Simulation summary

Tm5H4F11 (space group P-3m1) by DFT-r2SCAN => bulk elastic modulus 75 GPa
LiAgTe6 (space group P1) by r²SCAN+rVV10 => bulk elastic modulus 26 GPa